Simulation summary

According to ωB97M-V/C-PCM//B3LYP-D4, the breaking of the silicon–oxygen bond of Si(OSiH3)2F-OSiH3, a cluster mimicking SiO2, by the F⁻ anion with the NH4⁺ cation in water (explicit solvation by 3 extra waters, 1 molar etchant in preassociated form, associative channel) (remark: this method missed its lab check) has a G(INT3, adduct) − G(separated reactants) at 25 °C of 53.2 kJ/mol, a ΔG for forming the fourth intermediate, an adduct, from the isolated reactants at 25 °C of 51.4 kJ/mol, a free energy of the Si–O bond-breaking transition state TS4 relative to the isolated reactants at 25 °C of 55.4 kJ/mol and a relative Gibbs energy of the post-reaction complex (25 °C, separated reactants as zero) of 18.9 kJ/mol.
At the r2SCAN-D4/SMD//B3LYP-D4 level, HF2⁻-mediated Si–N bond breaking in the Si(NH2)3-NHSi(OH)3 cluster model of silicon nitride in water (microsolvated by 3 extra waters, 1 mol/L etchant, associative route) (remark: this method missed its lab check) shows a G(INT3, adduct) − G(separated reactants) at 25 °C of -15.0 kJ/mol, a free energy of the Si–N bond-breaking transition state TS4 relative to the isolated reactants at 25 °C of -9.0 kJ/mol and a relative Gibbs energy of the post-reaction complex (25 °C, separated reactants as zero) of -67.4 kJ/mol.
According to PBE0-D3(BJ)/SMD//B3LYP-D4, Si–O bond cleavage in Si(OH)F2-OSiH3 (a cluster model of SiO2) by H2F3⁻ in aqueous solution (microsolvated by 3 extra waters, 1 mol/L etchant, associative route) (remark: this method missed its lab check) has a G(INT3, adduct) − G(separated reactants) at 25 °C of -12.0 kJ/mol, a ΔG for forming the fourth intermediate, an adduct, from the isolated reactants at 25 °C of -11.0 kJ/mol, a Gibbs energy of the fifth transition state relative to the separated reactants (Si-O breaks and H transfer, 25 °C) of 11.7 kJ/mol and a relative Gibbs energy of the post-reaction complex (25 °C, separated reactants as zero) of -30.8 kJ/mol.
According to ωB97M-V/SMD//B3LYP-D4, HF2⁻-mediated Si–N bond breaking in the Si(NH2)F2-N(SiH3)2 cluster model of silicon nitride in water (microsolvated by 3 extra waters, 1 mol/L etchant, associative route) (remark: this method missed its lab check) has a G(INT3, adduct) − G(separated reactants) at 25 °C of -41.0 kJ/mol, a ΔG(isolated reactants → H-transfer TS4) at 25 °C of -17.5 kJ/mol, a ΔG for forming the fourth intermediate, an adduct, from the isolated reactants at 25 °C of -46.1 kJ/mol, a free energy ΔG of the fifth activated complex (2 hydrogen transfers) relative to the separate reactants at 25 °C of -11.5 kJ/mol, a ΔG of the fifth intermediate (adduct) vs. separated reactants at 25 °C of -42.2 kJ/mol and a ΔG(TS6, Si–N cleavage) vs. separated reactants at 25 °C of -27.8 kJ/mol.
According to ωB97M-V/SMD//B3LYP-D4, the aqueous cleavage of the Si-N bond of Si(NHSiH3)3-NH2 (a cluster model of silicon nitride) by water (helped by H3PO4) (3 further explicit waters, etchant at 1 mol/L, associative path) (remark: this method missed its lab check) has a G(INT3, adduct) − G(separated reactants) at 25 °C of -0.3 kJ/mol, a ΔG‡ of TS4 measured from the separated reactants at 25 °C (step with 2 H transfers) of 5.6 kJ/mol, a ΔG for forming the fourth intermediate, an adduct, from the isolated reactants at 25 °C of -2.7 kJ/mol, a ΔG of TS5 (Si–O cleavage) vs. separated reactants at 25 °C of 26.5 kJ/mol, a ΔG of the fifth intermediate (adduct) vs. separated reactants at 25 °C of -14.9 kJ/mol and a ΔG(TS6, Si–N cleavage) vs. separated reactants at 25 °C of -1.9 kJ/mol.
At the ωB97M-V/SMD//B3LYP-D4 level, the wet-etch reaction in which aqueous HF2⁻ cleaves the Si-O bond of SiF3-OPO(OH)2 (a molecular model of phosphosilicate glass) (microsolvated by 3 extra waters, 1 mol/L etchant, associative route) (remark: this method missed its lab check) shows a G(INT3, adduct) − G(separated reactants) at 25 °C of -84.8 kJ/mol, a G_rel of TS4 (Si-O scission, H transfer, T = 25 °C, isolated reactants as zero) of -55.6 kJ/mol, a ΔG for forming the fourth intermediate, an adduct, from the isolated reactants at 25 °C of -76.0 kJ/mol, a Gibbs energy of the fifth transition state relative to the separated reactants (Si-F forms and H transfer, 25 °C) of -54.1 kJ/mol, a ΔG of the fifth intermediate (adduct) vs. separated reactants at 25 °C of -108.0 kJ/mol and a ΔG(TS6, Si–O cleavage) vs. separated reactants at 25 °C of -79.8 kJ/mol.
At the LC-ωPBE-D3(BJ)/SMD//B3LYP-D4 level, Si nitride Si-N bond cleavage by HF + H3O⁺ (Si(NH2)3-NHSiH3 cluster, water as solvent) (explicit solvation by 3 extra waters, 1 molar etchant in preassociated form, associative channel) (remark: this method missed its lab check) shows a G(INT3, adduct) − G(separated reactants) at 25 °C of -161.9 kJ/mol, a ΔG for forming the fourth intermediate, an adduct, from the isolated reactants at 25 °C of -118.9 kJ/mol, a free energy ΔG at 25 °C of transition state 5 (transfer of hydrogen) relative to the free reactants of -114.3 kJ/mol, a ΔG of the fifth intermediate (adduct) vs. separated reactants at 25 °C of -122.9 kJ/mol, a ΔG(TS6, Si–N cleavage) vs. separated reactants at 25 °C of -101.3 kJ/mol and a relative Gibbs energy of the post-reaction complex (25 °C, separated reactants as zero) of -197.7 kJ/mol.
According to ωB97M-V/SMD//B3LYP-D4, the aqueous cleavage of the Si-O bond of Si(OH)2F-OSi(OH)3 (a cluster model of SiO2) by NH3 (3 further explicit waters, etchant at 1 mol/L, associative path) (remark: this method missed its lab check) has a G(INT3, adduct) − G(separated reactants) at 25 °C of 74.9 kJ/mol, a free energy of the Si–O bond-breaking transition state TS4 relative to the isolated reactants at 25 °C of 80.7 kJ/mol and a relative Gibbs energy of the post-reaction complex (25 °C, separated reactants as zero) of 23.9 kJ/mol.
According to ωB97M-V/SMD//B3LYP-D4, the aqueous cleavage of the Ge-O bond of Ge(OH)3-OSiH3 (a cluster model of SiGe's oxide) by NH3 (3 further explicit waters, etchant at 1 mol/L, associative path) (remark: this method missed its lab check) has a G(INT3, adduct) − G(separated reactants) at 25 °C of 48.7 kJ/mol and a relative Gibbs energy of the post-reaction complex (25 °C, separated reactants as zero) of 18.7 kJ/mol.
At the LC-ωPBE-D3(BJ)/SMD//B3LYP-D4 level, HF2⁻-mediated Si–N bond breaking in the Si(NH2)2F-NHSiH3 cluster model of silicon nitride in water (microsolvated by 3 extra waters, 1 mol/L etchant, associative route) (remark: this method missed its lab check) shows a G(INT3, adduct) − G(separated reactants) at 25 °C of 5.2 kJ/mol, a ΔG(isolated reactants → H-transfer TS4) at 25 °C of 18.7 kJ/mol, a ΔG for forming the fourth intermediate, an adduct, from the isolated reactants at 25 °C of 20.8 kJ/mol, a ΔG of TS5 (Si–N cleavage) vs. separated reactants at 25 °C of 30.0 kJ/mol and a relative Gibbs energy of the post-reaction complex (25 °C, separated reactants as zero) of -41.5 kJ/mol.
At the r2SCAN-D4/SMD//B3LYP-D4 level, H3PO4-promoted Si–N hydrolysis of the silicon nitride model cluster Si(NH2)(OH)2-NH2 in water (microsolvated by 3 extra waters, 1 mol/L etchant, associative route) (remark: this method missed its lab check) shows a G(INT3, adduct) − G(separated reactants) at 25 °C of -73.5 kJ/mol, a free energy of the Si–N bond-breaking transition state TS4 relative to the isolated reactants at 25 °C of -43.4 kJ/mol and a relative Gibbs energy of the post-reaction complex (25 °C, separated reactants as zero) of -84.8 kJ/mol.
At the ωB97M-V/C-PCM//B3LYP-D4 level, Si nitride Si-N scission by H3PO4 (Si(NH2)2F-N(SiH3)2 cluster, aqueous phase) (microsolvated by 3 extra waters, 1 mol/L etchant, associative route) (remark: this method missed its lab check) shows a G(INT3, adduct) − G(separated reactants) at 25 °C of -43.0 kJ/mol, a ΔG for forming the fourth intermediate, an adduct, from the isolated reactants at 25 °C of -70.8 kJ/mol, a free energy ΔG of the fifth activated complex (2 hydrogen transfers) relative to the separate reactants at 25 °C of -15.1 kJ/mol, a ΔG of the fifth intermediate (adduct) vs. separated reactants at 25 °C of -54.6 kJ/mol, a ΔG(TS6, Si–N cleavage) vs. separated reactants at 25 °C of -34.3 kJ/mol and a relative Gibbs energy of the post-reaction complex (25 °C, separated reactants as zero) of -73.2 kJ/mol.
According to LC-ωPBE-D3(BJ)/SMD//B3LYP-D4, In–As bond cleavage in In(OH)2(H2O)-AsH2 (a cluster model of InAs) by HF2⁻ in aqueous solution (3 additional explicit water molecules, 1 M etchant, pathway in which the metal first binds the incoming group) (remark: this method missed its lab check; includes the metal's uptake of water; the metal may hold too few waters) has a ΔG(separated reactants → Int3, 25 °C) with the bond unbroken and a new metal-bound group other than H₂O of 5.7 kJ/mol, a free energy of the In–As bond-breaking transition state TS4 relative to the isolated reactants at 25 °C of 20.5 kJ/mol and a relative Gibbs energy of the post-reaction complex (25 °C, separated reactants as zero) of 12.8 kJ/mol.
At the PBE0-D3(BJ)/SMD//B3LYP-D4 level, Si nitride Si-N scission by H2SO4 (Si(NH2)2(OH)-NHSiH3 cluster, aqueous phase) (explicit solvation by 3 extra waters, 1 molar etchant in preassociated form, associative channel) (remark: this method missed its lab check) shows a G(INT3, adduct) − G(separated reactants) at 25 °C of -88.0 kJ/mol, a ΔG for forming the fourth intermediate, an adduct, from the isolated reactants at 25 °C of -76.8 kJ/mol, a Gibbs energy of the fifth transition state relative to the separated reactants (Si-O forms, 25 °C) of -47.1 kJ/mol, a ΔG of the fifth intermediate (adduct) vs. separated reactants at 25 °C of -98.7 kJ/mol, a ΔG(TS6, Si–N cleavage) vs. separated reactants at 25 °C of -72.4 kJ/mol and a relative Gibbs energy of the post-reaction complex (25 °C, separated reactants as zero) of -109.4 kJ/mol.
According to PBE0-D3(BJ)/SMD//B3LYP-D4, the aqueous cleavage of the Si-O bond of Si(OH)F2-OSiH3 (a cluster model of SiO2) by water (helped by HF) (3 further explicit waters, etchant at 1 mol/L, associative path) (remark: this method missed its lab check) has a G(INT3, adduct) − G(separated reactants) at 25 °C of 51.3 kJ/mol, a free energy of the Si–O bond-breaking transition state TS4 relative to the isolated reactants at 25 °C of 53.4 kJ/mol and a relative Gibbs energy of the post-reaction complex (25 °C, separated reactants as zero) of 24.7 kJ/mol.
At the PBE0-D3(BJ)/SMD//B3LYP-D4 level, the cleavage of the Sn–O bond of the tin silicate cluster model Sn(OH)3-OSi(OH)3 by HF2⁻ in water (3 additional explicit water molecules, 1 M etchant, pathway in which the metal first binds the incoming group) (remark: this method missed its lab check; includes the metal's uptake of water; the metal may hold too few waters; forms with a further bridge, which can be much lower, were left out) shows a ΔG(separated reactants → Int3, 25 °C) with the bond unbroken and a new metal-bound group other than H₂O of -67.3 kJ/mol, a free energy of the Sn–O bond-breaking transition state TS4 relative to the isolated reactants at 25 °C of -42.3 kJ/mol and a relative Gibbs energy of the post-reaction complex (25 °C, separated reactants as zero) of -75.9 kJ/mol.
According to r2SCAN-D4/SMD//B3LYP-D4, the reaction in which H2PO4⁻ helps water split the Si–N bond of the silicon nitride model fragment Si(NH2)3-NH2 in an aqueous medium (microsolvated by 3 extra waters, 1 mol/L etchant, associative route) (remark: this method missed its lab check) has a G(INT3, adduct) − G(separated reactants) at 25 °C of 3.2 kJ/mol, a ΔG for forming the fourth intermediate, an adduct, from the isolated reactants at 25 °C of 2.6 kJ/mol, a ΔG of the fifth intermediate (adduct) vs. separated reactants at 25 °C of -17.4 kJ/mol, a Gibbs energy at 25 °C of the sixth reaction intermediate (adduct) minus that of the separated reactants of -62.0 kJ/mol, a Gibbs energy of the sixth transition state relative to the separated reactants (Si-O breaks and H transfer, 25 °C) of -2.0 kJ/mol and a relative Gibbs energy of adduct IM7 at 25 °C (separated reactants = 0) of -62.0 kJ/mol.
According to ωB97M-V/C-PCM//B3LYP-D4, the aqueous cleavage of the Si-N bond of Si(SiH3)(NH2)2-NHSiH3 (a cluster model of silicon-rich nitride) by HF2⁻ (microsolvated by 3 extra waters, 1 mol/L etchant, associative route) (remark: this method missed its lab check) has a G(INT3, adduct) − G(separated reactants) at 25 °C of 34.0 kJ/mol, a ΔG(isolated reactants → H-transfer TS4) at 25 °C of 39.5 kJ/mol, a ΔG for forming the fourth intermediate, an adduct, from the isolated reactants at 25 °C of 39.0 kJ/mol, a ΔG of TS5 (Si–N cleavage) vs. separated reactants at 25 °C of 41.2 kJ/mol and a relative Gibbs energy of the post-reaction complex (25 °C, separated reactants as zero) of -33.2 kJ/mol.